Simulation summary

Task: estimate the GFN1-xTB (tight binding) result for monoclinic In2Ga3AlN6 (Cm) ((001)-plane biaxial strain: +1.5%).
Answer: strain energy 2.862 meV/atom and average in-plane normal stress (+ tensile, − compressive) 2.119 GPa

Q: What does non-SCC DFTB (tight binding) give for hexagonal SiO2 (silicon dioxide) (P6_222) (+1.5% uniaxial strain parallel to [1-100])?
A: The strain energy is 1.135 meV/atom and the axial stress under uniaxial loading (tensile positive) is 1.899 GPa.

Q: What does r²SCAN give for LiCa3MgB3N6 (R-3m) (+2.4% biaxial strain in the (0001) plane)?
A: The strain energy is 9.101 meV/atom and the average in-plane normal stress (+ tensile, − compressive) is 4.875 GPa.

Task: estimate the PET-MAD-S 1.6 (machine-learned potential) result for trigonal ordered In0.5Al0.5N (P3m1) ((10-10)-plane biaxial strain: -2%).
Answer: strain energy 10.87 meV/atom and average in-plane normal stress (+ tensile, − compressive) -6.899 GPa